DFT (r2SCAN) predicts that In solute at the Σ17 (530)[001] symmetrical tilt GB in bcc Mo (substituting on the most open Mo site, one solute atom per 0.87 nm²) (remark: this method missed its lab check) has an energy change on moving the solute from a substitutional site in bulk Mo to the segregation site of -0.75 eV.